Relaxed structures from a DFT study of a Si dangling bond (backed by three Si, a centre of the Pb family) near the interface of HfO2/SiO2 on Si(110)

They can include metastable forms and reference structures, such as a clean host or a free molecule. Learned potentials proposed many of the starting structures, and made any amorphous part.

A reaction's end (H5Hf34O130Si122, net moment 1 μB), relaxed in r2SCAN:
291
Lattice="10.8885 0 0 0 11.549 0 -0.6497 0.8591 35.8661" pbc="T T T"
Si 8.486 2.467 0.205
Si 2.443 5.891 0.179
Si 2.521 9.896 0.231
Si 6.691 3.979 0.343
Si 7.987 6.019 0.269
Si 1.185 7.922 0.316
Si 6.681 7.997 0.283
Si 7.935 10.011 0.352
Si 1.174 0.254 0.508
Si 6.562 0.392 0.507
Si 2.589 2.12 0.46
Si 1.193 3.974 0.557
Si 3.938 5.991 2.091
Si 9.334 5.974 2.25
Si 5.291 7.937 2.2
Si 3.874 9.837 2.209
Si 9.39 2.094 2.344
Si 5.325 4.07 2.273
Si 10.725 7.911 2.278
Si 9.335 9.848 2.284
Si 5.217 0.221 2.382
Si 10.747 0.184 2.425
Si 3.931 2.164 2.367
Si 10.692 4.042 2.414
Si 2.585 5.996 4.109
Si 6.641 0.189 4.244
Si 7.98 2.124 4.217
Si 6.653 4.075 4.213
Si 8.004 6 4.19
Si 1.189 7.903 4.205
Si 6.617 7.906 4.164
Si 2.558 9.816 4.189
Si 7.997 9.815 4.221
Si 1.227 0.201 4.287
Si 2.536 2.162 4.256
Si 1.2 4.097 4.285
Si 5.274 0.207 6.146
Si 3.928 2.144 6.148
Si 9.36 2.139 6.149
Si 5.282 4.07 6.127
Si 3.909 5.985 6.089
Si 9.354 5.995 6.127
Si 5.274 7.9 6.095
Si 10.739 7.901 6.148
Si 3.927 9.824 6.121
Si 10.715 0.203 6.152
Si 10.72 4.074 6.204
Si 9.359 9.818 6.151
Si 1.222 0.203 8.024
Si 7.986 5.993 8.037
Si 6.604 7.898 8.029
Si 6.628 0.213 8.067
Si 2.571 2.139 8.07
Si 7.998 2.139 8.088
Si 1.204 4.058 8.131
Si 6.634 4.06 8.056
Si 2.577 5.97 8.065
Si 1.226 7.909 8.063
Si 2.58 9.831 8.064
Si 7.97 9.817 8.068
Si 9.409 6.005 9.907
Si 10.693 11.737 9.866
Si 3.89 2.146 10.023
Si 9.399 2.131 10.006
Si 5.309 4.036 10.006
Si 3.914 5.938 10.033
Si -0.141 7.926 9.972
Si 5.245 7.893 9.955
Si 3.908 9.836 10.034
Si 9.346 9.825 9.981
Si 5.269 11.763 9.987
Si -0.166 4.08 10.066
Si 6.853 4.028 11.813
Si 8.088 6.003 11.806
Si 6.699 7.884 11.785
Si 1.118 11.741 11.752
Si 2.362 2.178 11.851
Si 1.241 7.877 11.881
Si 8.031 9.83 11.95
Si 6.668 11.779 11.869
Si 8.113 2.065 11.984
Si 2.542 5.948 11.99
Si 2.52 9.854 11.976
Si 1.023 4.079 12.127
Si 5.366 4.104 13.536
Si 5.148 0.448 13.622
Si 3.822 2.348 13.603
Si 5.379 8.011 13.684
Si -0.127 11.717 13.709
Si 4.063 6.013 13.808
Si 9.281 6.006 13.815
Si -0.071 7.79 13.795
Si 4.097 9.931 13.756
Si 9.492 9.694 13.85
Si 9.227 1.903 14.121
Si 10.444 3.999 14.162
O 1.244 11.852 14.677
H 5.851 0.724 14.879
H 8.285 6.226 14.903
O 6.36 8.332 14.965
O 3.272 2.787 15.133
O 5.623 3.955 15.208
O 0.846 7.811 15.196
O 3.496 5.482 15.3
O 8.759 9.339 15.296
O 8.241 1.479 15.405
O 3.858 9.714 15.386
O 0.263 4.237 15.666
Si 4.095 4.036 15.85
Si 7.275 9.23 15.94
O 6.841 10.789 16.112
Si 1.252 11.54 16.252
O 0.426 10.157 16.406
Si 7.612 0.584 16.629
Si 0.925 8.626 16.583
Si 3.446 9.919 16.913
O 2.695 11.359 16.948
O 0.498 1.162 17.008
Si -0.121 4.509 17.203
O 2.419 8.686 17.209
O 4.041 3.924 17.441
O 9.414 5.398 17.358
O 7.192 8.492 17.36
O 6.53 1.415 17.53
O 8.786 11.647 17.643
O -0.05 8.016 17.69
O 10.417 3.177 18.046
O 1.073 5.258 18.008
O 4.536 9.932 18.112
Si 0.475 1.933 18.404
O 7.056 5.884 18.645
Si 8.647 5.759 18.713
O 1.936 2.315 19.011
Si 6.515 1.802 19.114
O 8.985 7.334 19.176
Hf 6.855 7.937 19.19
Si 10.485 8.006 19.246
O 7.314 3.165 19.347
Hf 3.651 3.718 19.356
Hf 9.122 11.136 19.501
O -0.11 1.014 19.643
Si 1.258 5.551 19.615
O 4.776 7.907 19.668
Si 4.23 9.484 19.664
O 5.005 2.059 19.754
O 2.845 5.586 19.855
O 7.717 9.623 19.893
O 7.259 0.612 19.978
O 0.592 6.99 20.004
O 10.384 9.448 19.975
O 9.004 4.987 20.094
O 2.732 9.802 20.129
O 0.587 4.37 20.487
O 5.027 4.778 20.505
Hf 7.004 4.551 20.731
O 5.23 10.122 20.762
O 6.706 6.72 21.019
Hf 1.615 1.468 21.073
O 2.997 2.961 21.145
Hf 4.49 6.637 21.418
O 9.039 11.295 21.541
Hf 6.916 10.765 21.618
O 3.18 12.032 21.789
Hf 10.101 4.66 21.93
Hf 4.593 2.108 21.983
O 3.091 7.965 22.022
O 0.727 11.203 21.994
O 6.395 3.06 22.064
O 9.549 7.446 22.096
Hf 2.491 9.999 22.141
Hf 9.997 9.434 22.238
O 8.079 5.024 22.536
O 7.8 9.212 22.612
O 5.66 12.012 22.633
O 9.448 2.874 22.689
O 1.017 2.169 22.826
O 3.403 5.574 22.8
Hf 7.739 7.123 22.82
O 0.95 8.782 22.95
O 0.522 5.549 23.002
O 5.608 7.4 23.108
Hf 10.141 0.881 23.231
Hf 1.786 6.98 23.458
O 3.762 2.89 23.728
Hf 7.582 2.91 23.754
O 3.785 10.021 23.76
O 8.232 0.972 23.888
O 9.802 10.494 23.9
O 5.984 4.681 24.452
Hf 4.018 4.833 24.537
Hf 4.879 8.493 24.622
O 6.286 10.128 24.631
Hf 4.968 11.681 24.579
Hf 1.908 2.299 24.741
O 6.055 1.875 24.804
O 8.342 6.718 24.759
O 3.335 7.121 24.84
O 0.189 1.154 25.01
O 3.127 0.772 25.257
O 2.083 4.28 25.274
O 0.69 6.812 25.367
Hf 8.276 10.543 25.405
O 7.965 3.517 25.653
Hf 7.155 5.443 26.021
O 5.872 7.084 26.003
O 9.699 9.208 26
Hf 9.799 7.332 26.128
O 8.877 12.034 26.481
O 4.511 9.236 26.602
O 5.259 11.807 26.639
Hf 6.454 2.338 26.748
O 3.897 5.413 26.654
Hf 1.753 5.68 26.808
O 1.599 2.053 26.886
Hf -0.105 12.071 27.047
O 7.371 9.85 27.08
O 4.407 2.565 27.191
O 8.579 6.138 27.343
Hf 3.253 0.798 27.412
O 6.239 4.269 27.414
O 1.744 10.838 27.374
Hf 4.467 7.338 27.464
O 0.143 4.669 27.571
O 2.453 7.547 27.61
Hf 5.723 10.209 27.923
O -0.118 7.41 27.992
Hf 1.126 9.04 28.264
Hf 4.398 4.18 28.422
O 6.82 1.619 28.525
O -0.429 1.753 28.49
O 2.459 4.563 28.483
O -0.503 10.449 28.451
Hf 1.037 3.046 28.699
O 5.355 8.503 28.945
Hf 9.772 5.668 28.988
O 4.913 6.057 29.031
O 4.291 11.438 29.02
O 2.633 1.839 29.267
O 8.25 4.625 29.741
O 8.056 11.292 29.684
Si 9.52 10.625 29.82
Si 7.314 1.152 29.979
O 0.183 4.315 30.144
O 1.736 8.974 30.077
O 4.692 3.291 30.312
O 9.214 9.146 30.292
Hf 4.105 1.142 30.592
O 8.341 2.194 30.639
Hf 5.36 7.215 30.64
O 9.751 6.728 30.661
O -0.424 11.444 30.846
O 6.031 0.905 30.924
O 7.229 7.53 31.046
Si 8.169 3.743 31.084
Si 8.792 7.897 31.2
O 3.986 8.388 31.376
Si 2.391 8.479 31.492
O 0.402 2.288 31.67
Si 0.045 3.877 31.719
Si 5.189 4.042 31.714
O 4.821 5.588 31.711
O 6.786 3.9 31.897
O 1.78 7.033 31.892
Si -0.227 0.85 32.119
O 9.383 4.073 32.132
O 3.271 11.777 32.115
O 1.102 4.651 32.665
O 9.012 8.367 32.734
O 1.995 9.499 32.673
O 4.422 3.089 32.809
O 9.246 0.983 32.889
Si 2.274 11.018 33.139
O 0.841 11.761 33.137
Si 1.272 6.196 33.171
O -0.204 6.62 33.648
Si 9.571 7.695 34.072
Si 4.336 3.072 34.438
Si 8.902 1.028 34.457
O 2.267 6.431 34.454
O 2.761 10.953 34.696
O 7.849 2.211 34.817
O 2.791 3.022 34.899
O 5.041 4.451 34.938
O 8.379 6.934 34.858
O 8.255 11.155 34.903
O 5.075 1.751 35.038
O -0.618 8.83 34.99
H 5.135 8.851 34.953
O -0.613 1.369 35.218
H -0.254 4.699 35.184
H 8.831 4.297 35.546

A reaction's end (H5Hf34O130Si122, net moment 1 μB), relaxed in r2SCAN:
291
Lattice="10.8885 0 0 0 11.549 0 -0.6497 0.8591 35.8661" pbc="T T T"
Si 2.393 5.846 0.158
Si 7.979 6.044 0.15
Si 6.673 8.019 0.241
Si 2.534 9.86 0.245
Si 6.764 3.982 0.308
Si 1.169 7.899 0.315
Si 7.902 10.051 0.343
Si 6.501 0.393 0.525
Si 2.585 2.121 0.453
Si 8.11 2.071 0.5
Si 1.109 3.929 0.518
Si 1.22 0.219 0.551
H 8.156 4.55 2.042
Si 3.916 5.962 2.072
Si 9.208 5.814 2.226
Si 5.292 7.91 2.18
Si 3.879 9.806 2.219
Si 5.36 4.082 2.256
Si 10.701 7.879 2.27
Si 9.317 9.818 2.269
Si 10.756 0.135 2.442
Si 5.176 0.212 2.397
Si 9.441 2.07 2.407
Si 3.933 2.191 2.361
Si 10.725 4.008 2.44
Si 2.59 5.984 4.112
Si 6.636 0.193 4.24
Si 7.981 2.129 4.248
Si 6.639 4.077 4.233
Si 7.985 6.002 4.238
Si 1.171 7.876 4.199
Si 6.604 7.9 4.162
Si 2.555 9.784 4.192
Si 7.984 9.809 4.212
Si 1.241 0.178 4.295
Si 2.543 2.15 4.258
Si 1.214 4.084 4.31
Si 5.274 0.194 6.149
Si 5.271 4.052 6.141
Si 3.907 5.975 6.097
Si 9.359 5.992 6.148
Si 5.271 7.888 6.101
Si 3.925 9.808 6.127
Si 9.353 9.811 6.144
Si 10.717 0.194 6.156
Si 3.922 2.126 6.158
Si 9.359 2.13 6.173
Si 10.718 4.067 6.218
Si 10.738 7.896 6.152
Si 1.217 0.193 8.032
Si 6.605 7.89 8.032
Si 6.626 0.203 8.071
Si 2.565 2.128 8.078
Si 7.995 2.131 8.105
Si 1.204 4.05 8.142
Si 6.63 4.051 8.065
Si 2.573 5.965 8.071
Si 7.982 5.983 8.05
Si 1.224 7.905 8.067
Si 2.58 9.824 8.071
Si 7.971 9.809 8.068
Si 9.407 5.998 9.917
Si 10.689 11.73 9.873
Si 3.889 2.139 10.028
Si 9.398 2.125 10.017
Si 5.307 4.029 10.014
Si 3.913 5.933 10.037
Si -0.144 7.92 9.975
Si 5.244 7.888 9.958
Si 3.908 9.83 10.04
Si 9.344 9.817 9.984
Si 5.267 11.756 9.992
Si -0.167 4.074 10.074
Si 6.851 4.023 11.819
Si 8.087 5.999 11.815
Si 6.698 7.878 11.788
Si 1.116 11.736 11.757
Si 2.361 2.172 11.856
Si 1.24 7.872 11.883
Si 6.667 11.774 11.874
Si 8.111 2.061 11.992
Si 2.542 5.944 11.995
Si 2.517 9.849 11.98
Si 8.029 9.824 11.953
Si 1.023 4.074 12.133
Si 5.366 4.099 13.541
Si 5.145 0.443 13.626
Si 3.821 2.344 13.607
Si 5.378 8.008 13.686
Si -0.128 11.715 13.713
Si 4.063 6.009 13.812
Si 9.283 6.003 13.822
Si -0.07 7.789 13.798
Si 4.095 9.926 13.759
Si 9.492 9.692 13.852
Si 9.227 1.902 14.126
Si 10.446 3.997 14.166
O 1.245 11.853 14.678
H 5.846 0.716 14.883
H 8.289 6.222 14.913
O 6.362 8.333 14.963
O 3.271 2.783 15.138
O 5.622 3.951 15.213
O 0.851 7.814 15.197
O 3.496 5.478 15.303
O 8.761 9.338 15.298
O 8.239 1.481 15.408
O 3.857 9.707 15.388
O 0.266 4.235 15.668
Si 4.095 4.032 15.855
Si 7.277 9.229 15.94
O 6.843 10.789 16.115
Si 1.255 11.542 16.254
O 0.428 10.159 16.408
Si 7.612 0.584 16.632
Si 0.926 8.628 16.584
Si 3.448 9.918 16.915
O 2.699 11.36 16.947
O 0.504 1.165 17.011
Si -0.117 4.51 17.204
O 2.419 8.687 17.214
O 4.042 3.922 17.445
O 9.417 5.399 17.357
O 7.192 8.49 17.359
O 6.528 1.415 17.533
O 8.789 11.652 17.643
O -0.053 8.018 17.687
O 10.421 3.179 18.049
O 1.077 5.262 18.006
O 4.538 9.932 18.113
Si 0.48 1.936 18.407
O 7.058 5.886 18.644
Si 8.649 5.762 18.712
O 1.941 2.318 19.016
Si 6.516 1.805 19.116
O 8.987 7.336 19.176
Hf 6.857 7.939 19.189
Si 10.486 8.008 19.244
O 7.314 3.168 19.345
Hf 3.656 3.72 19.361
Hf 9.126 11.14 19.501
O -0.105 1.017 19.645
Si 1.263 5.555 19.613
O 4.778 7.909 19.669
Si 4.232 9.486 19.665
O 5.008 2.061 19.759
O 2.849 5.59 19.854
O 7.72 9.627 19.888
O 7.263 0.616 19.979
O 0.597 6.994 20.001
O 10.387 9.452 19.972
O 9.007 4.99 20.092
O 2.736 9.808 20.131
O 0.591 4.375 20.485
O 5.031 4.782 20.509
Hf 7.007 4.554 20.73
O 5.234 10.123 20.761
O 6.71 6.723 21.017
Hf 1.621 1.47 21.077
O 3.003 2.965 21.15
Hf 4.495 6.641 21.422
O 9.043 11.299 21.54
Hf 6.92 10.768 21.615
O 3.187 12.036 21.794
Hf 10.107 4.666 21.928
Hf 4.597 2.112 21.992
O 3.095 7.97 22.019
O 0.733 11.206 21.994
O 6.401 3.061 22.061
O 9.556 7.448 22.089
Hf 2.499 10.002 22.145
Hf 10.004 9.436 22.232
O 8.085 5.028 22.537
O 7.808 9.214 22.603
O 5.666 12.013 22.632
O 9.456 2.876 22.682
O 1.026 2.17 22.832
O 3.407 5.579 22.803
Hf 7.744 7.131 22.814
O 0.955 8.787 22.949
O 0.528 5.552 23.001
O 5.614 7.411 23.107
Hf 10.149 0.884 23.231
Hf 1.791 6.985 23.457
O 3.762 2.898 23.733
Hf 7.591 2.916 23.747
O 3.795 10.025 23.764
O 8.243 0.98 23.894
O 9.805 10.495 23.895
O 5.986 4.694 24.444
Hf 4.019 4.842 24.543
Hf 4.889 8.497 24.628
O 6.3 10.13 24.625
Hf 4.985 11.682 24.584
Hf 1.918 2.3 24.749
O 6.055 1.887 24.788
O 8.345 6.745 24.754
O 3.34 7.13 24.836
O 0.196 1.151 25.012
O 3.143 0.77 25.263
O 2.085 4.283 25.28
O 0.695 6.817 25.362
Hf 8.292 10.545 25.403
O 7.968 3.528 25.646
Hf 7.16 5.456 26.009
O 5.872 7.09 26.003
O 9.742 9.231 26.008
Hf 9.809 7.35 26.12
O 8.876 12.034 26.49
O 4.529 9.247 26.615
O 5.298 11.817 26.646
Hf 6.45 2.357 26.734
O 3.894 5.428 26.657
Hf 1.753 5.689 26.814
O 1.606 2.047 26.887
Hf -0.098 12.07 27.047
O 7.386 9.812 27.058
O 4.399 2.576 27.168
O 8.588 6.147 27.331
Hf 3.269 0.795 27.414
O 6.229 4.292 27.392
O 1.748 10.842 27.379
Hf 4.477 7.346 27.474
O 0.147 4.661 27.564
O 2.465 7.56 27.615
Hf 5.761 10.205 27.933
O -0.099 7.4 27.978
Hf 1.126 9.044 28.259
Hf 4.4 4.18 28.416
O -0.423 1.75 28.491
O 6.789 1.715 28.54
O 2.462 4.562 28.482
O -0.506 10.451 28.455
Hf 1.043 3.043 28.699
Hf 9.776 5.666 28.971
O 4.91 6.056 29.038
O 5.395 8.498 28.953
O 4.309 11.438 29.019
O 2.641 1.831 29.262
O 7.996 11.314 29.584
O 8.255 4.624 29.731
Si 9.45 10.623 29.779
Si 7.294 1.18 29.964
O 0.192 4.33 30.133
O 1.717 8.972 30.079
O 9.073 9.144 30.204
O 4.683 3.291 30.305
Hf 4.103 1.137 30.597
O 8.346 2.188 30.633
O 9.756 6.755 30.626
Hf 5.36 7.201 30.652
O 6.031 0.913 30.929
O -0.551 11.427 30.861
Si 8.169 3.741 31.074
O 7.223 7.481 31.119
Si 8.778 7.903 31.171
O 3.98 8.385 31.36
Si 2.385 8.466 31.483
O 0.401 2.277 31.609
Si 0.046 3.869 31.698
Si 5.183 4.032 31.71
O 4.808 5.578 31.72
O 6.782 3.895 31.881
O 1.792 7.008 31.873
Si -0.261 0.86 32.097
O 9.388 4.075 32.114
O 3.268 11.75 32.107
O 1.096 4.63 32.663
O 9.093 8.428 32.672
O 1.989 9.47 32.676
O 4.417 3.066 32.795
O 9.257 1.099 32.915
Si 2.255 11 33.122
O 0.824 11.738 33.072
Si 1.279 6.178 33.153
O -0.189 6.626 33.636
Si 9.598 7.728 34.017
Si 4.346 3.032 34.428
O 2.264 6.402 34.445
Si 8.961 1.154 34.492
O 8.366 6.969 34.748
O 2.726 10.941 34.686
O 8.134 2.492 34.902
O 2.8 3.03 34.902
O 5.098 4.385 34.93
H 5.1 8.869 34.931
O 8.191 11.33 34.908
O 5.037 1.671 34.992
O -0.624 8.845 34.979
O -0.501 1.276 35.205
H -0.506 4.621 35.26

A reaction's end (H5Hf34O130Si122, net moment 1 μB), relaxed in r2SCAN:
291
Lattice="10.8885 0 0 0 11.549 0 -0.6497 0.8591 35.8661" pbc="T T T"
Si 2.385 5.858 0.163
Si 8.036 6.092 0.275
Si 1.232 7.954 0.31
Si 6.63 7.989 0.297
Si 2.626 9.872 0.294
Si 7.834 10.037 0.325
Si 2.489 2.128 0.431
Si 8.164 2.062 0.395
Si 6.493 0.445 0.505
Si 1.055 3.969 0.525
Si 1.22 0.16 0.571
Si 3.885 5.976 2.089
Si 5.281 7.901 2.232
Si 10.708 7.942 2.249
Si 9.295 9.871 2.243
Si 9.314 6.011 2.279
Si 3.925 9.82 2.263
Si 5.192 0.242 2.4
Si 10.722 0.198 2.439
Si 9.395 2.134 2.381
Si 3.845 2.155 2.357
Si 5.202 4.058 2.391
Si 10.663 4.082 2.444
Si 2.554 6.002 4.122
Si 7.974 2.133 4.249
Si 6.636 4.076 4.233
Si 7.989 6.003 4.216
Si 1.162 7.918 4.193
Si 6.606 7.898 4.187
Si 2.544 9.82 4.2
Si 7.973 9.821 4.201
Si 1.195 0.194 4.306
Si 6.628 0.208 4.252
Si 2.494 2.157 4.276
Si 1.176 4.101 4.305
Si 5.262 4.075 6.147
Si 3.891 5.993 6.096
Si 9.339 5.996 6.146
Si 5.255 7.907 6.11
Si 10.718 7.909 6.144
Si 3.91 9.831 6.133
Si 9.329 9.821 6.146
Si 5.26 0.214 6.155
Si 10.691 0.201 6.172
Si 3.909 2.148 6.153
Si 9.347 2.144 6.178
Si 10.704 4.079 6.227
Si 1.206 0.205 8.036
Si 6.585 7.902 8.042
Si 6.61 0.218 8.077
Si 2.557 2.141 8.079
Si 7.98 2.144 8.109
Si 1.194 4.062 8.146
Si 6.616 4.065 8.075
Si 2.562 5.977 8.074
Si 7.968 5.998 8.053
Si 1.208 7.916 8.061
Si 2.566 9.835 8.076
Si 7.951 9.82 8.07
Si 9.395 6.009 9.918
Si 10.678 11.741 9.876
Si 3.877 2.149 10.031
Si 9.386 2.136 10.019
Si 5.293 4.04 10.021
Si 3.899 5.943 10.042
Si -0.156 7.931 9.973
Si 5.23 7.897 9.968
Si 3.894 9.839 10.045
Si 9.331 9.828 9.982
Si 5.255 11.765 9.998
Si -0.179 4.085 10.076
Si 6.842 4.032 11.823
Si 8.078 6.008 11.819
Si 6.689 7.887 11.794
Si 1.105 11.743 11.759
Si 2.349 2.181 11.857
Si 1.228 7.881 11.881
Si 6.657 11.783 11.879
Si 8.101 2.069 11.995
Si 2.529 5.953 11.997
Si 8.02 9.833 11.954
Si 2.506 9.857 11.984
Si 1.011 4.083 12.135
Si 5.353 4.108 13.541
Si 5.136 0.452 13.63
Si 3.81 2.352 13.607
Si 5.368 8.014 13.691
Si -0.135 11.72 13.717
Si 4.05 6.017 13.814
Si 9.274 6.009 13.826
Si -0.078 7.794 13.797
Si 4.086 9.934 13.761
Si 9.484 9.697 13.852
Si 9.22 1.907 14.128
Si 10.439 4.003 14.167
O 1.239 11.853 14.681
H 5.832 0.727 14.89
H 8.281 6.228 14.916
O 6.349 8.334 14.971
O 3.261 2.791 15.138
O 5.612 3.959 15.212
O 0.848 7.819 15.193
O 3.485 5.485 15.305
O 8.752 9.339 15.296
O 8.233 1.483 15.409
O 3.849 9.717 15.39
O 0.266 4.238 15.666
Si 4.085 4.039 15.854
Si 7.269 9.231 15.943
O 6.835 10.791 16.112
Si 1.248 11.543 16.256
O 0.422 10.159 16.411
Si 7.607 0.584 16.631
Si 0.924 8.629 16.583
Si 3.442 9.922 16.918
O 0.494 1.166 17.009
O 2.69 11.362 16.954
Si -0.116 4.513 17.204
O 2.416 8.688 17.214
O 4.036 3.926 17.444
O 9.418 5.401 17.355
O 7.191 8.495 17.363
O 6.525 1.414 17.533
O 8.784 11.647 17.641
O -0.054 8.013 17.684
O 10.421 3.183 18.049
O 1.079 5.263 18.006
O 4.536 9.934 18.113
Si 0.476 1.937 18.406
O 7.06 5.884 18.643
Si 8.651 5.76 18.711
O 1.939 2.315 19.012
Si 6.517 1.801 19.116
O 8.988 7.334 19.176
Hf 6.859 7.936 19.192
Si 10.487 8.007 19.242
O 7.318 3.163 19.344
Hf 3.654 3.72 19.359
Hf 9.125 11.136 19.498
O -0.109 1.016 19.643
Si 1.265 5.556 19.612
O 4.78 7.906 19.666
Si 4.236 9.484 19.665
O 5.008 2.059 19.756
O 2.851 5.59 19.855
O 7.723 9.622 19.896
O 7.263 0.611 19.979
O 0.6 6.995 20
O 10.39 9.45 19.969
O 9.009 4.986 20.09
O 2.739 9.802 20.13
O 0.593 4.376 20.483
O 5.033 4.778 20.505
Hf 7.01 4.551 20.727
O 5.239 10.117 20.763
O 6.713 6.721 21.017
Hf 1.623 1.464 21.07
O 3.002 2.961 21.145
Hf 4.497 6.637 21.418
O 9.046 11.293 21.537
Hf 6.925 10.764 21.619
O 3.189 12.031 21.791
Hf 10.108 4.664 21.926
Hf 4.6 2.108 21.983
O 3.1 7.965 22.022
O 0.735 11.201 21.987
O 6.401 3.059 22.059
O 9.556 7.442 22.089
Hf 2.498 9.997 22.142
Hf 10.006 9.432 22.233
O 8.085 5.023 22.531
O 7.815 9.212 22.617
O 5.666 12.011 22.627
O 9.456 2.876 22.683
O 1.026 2.169 22.82
O 3.411 5.573 22.798
Hf 7.747 7.121 22.818
O 0.956 8.779 22.947
O 0.53 5.548 23.001
O 5.617 7.399 23.106
Hf 10.15 0.883 23.221
Hf 1.794 6.978 23.458
O 3.769 2.892 23.727
Hf 7.59 2.91 23.747
O 3.79 10.017 23.762
O 8.238 0.97 23.874
O 9.82 10.498 23.891
O 5.994 4.678 24.447
Hf 4.028 4.835 24.536
Hf 4.887 8.491 24.621
O 6.292 10.125 24.617
Hf 4.976 11.678 24.573
Hf 1.918 2.299 24.738
O 6.061 1.874 24.794
O 8.354 6.708 24.753
O 3.346 7.115 24.839
O 0.198 1.156 25.001
O 3.136 0.77 25.251
O 2.093 4.279 25.273
O 0.705 6.808 25.365
Hf 8.286 10.538 25.385
O 7.974 3.513 25.647
Hf 7.167 5.438 26.018
O 5.882 7.077 25.997
O 9.705 9.198 25.974
Hf 9.811 7.326 26.12
O 8.888 12.027 26.464
O 4.526 9.229 26.602
O 5.274 11.801 26.631
Hf 6.461 2.335 26.739
O 3.908 5.408 26.656
Hf 1.763 5.674 26.809
O 1.612 2.046 26.881
Hf -0.094 12.067 27.031
O 7.387 9.837 27.056
O 4.416 2.555 27.197
O 8.589 6.138 27.338
Hf 3.262 0.785 27.406
O 6.247 4.265 27.408
O 1.759 10.827 27.367
Hf 4.484 7.331 27.463
O 0.154 4.665 27.567
O 2.469 7.542 27.617
Hf 5.75 10.201 27.915
O -0.103 7.409 27.985
Hf 1.143 9.035 28.267
Hf 4.408 4.174 28.421
O -0.495 10.442 28.419
O 6.836 1.62 28.511
O -0.426 1.75 28.471
O 2.468 4.544 28.477
Hf 1.047 3.03 28.702
O 5.401 8.49 28.932
Hf 9.788 5.667 28.98
O 4.927 6.048 29.032
O 4.308 11.419 29.009
O 2.628 1.802 29.263
O 8.268 4.606 29.713
O 8.044 11.263 29.652
Si 9.518 10.611 29.783
Si 7.331 1.138 29.96
O 0.2 4.325 30.132
O 1.747 8.978 30.085
O 9.229 9.122 30.234
O 4.648 3.281 30.324
Hf 4.119 1.118 30.58
O 8.381 2.162 30.611
Hf 5.398 7.211 30.631
O 9.771 6.716 30.665
O -0.436 11.438 30.807
O 6.048 0.91 30.907
Si 8.181 3.712 31.048
O 7.26 7.531 31.072
Si 8.824 7.901 31.19
O 4.016 8.382 31.348
Si 2.424 8.472 31.488
O 0.413 2.291 31.622
Si 0.044 3.877 31.702
Si 5.186 4.035 31.71
O 4.868 5.592 31.713
O 6.779 3.833 31.828
O 1.819 7.02 31.884
Si -0.195 0.841 32.076
O 9.38 4.059 32.106
O 3.356 11.745 32.13
O 1.079 4.653 32.669
O 9.073 8.429 32.702
O 2.061 9.474 32.693
O 9.305 0.97 32.89
O 4.42 3.152 32.853
O 0.914 11.757 33.04
Si 2.328 11.004 33.14
Si 1.283 6.199 33.161
O -0.177 6.67 33.646
H 7.155 4.958 34.018
Si 9.67 7.824 34.054
Si 8.993 0.947 34.466
Si 4.274 3.091 34.476
O 2.268 6.403 34.458
O 2.775 10.961 34.711
O 8.081 11.198 34.827
O 8.299 2.334 34.915
O 2.714 3.055 34.887
O -0.446 8.981 34.884
O 4.975 1.722 35.007
O 8.523 7.165 34.965
H 5.066 8.803 34.982
O 4.949 4.431 35.119
O -0.488 0.877 35.212
H -0.562 4.682 35.264
Si 6.543 4.859 35.37
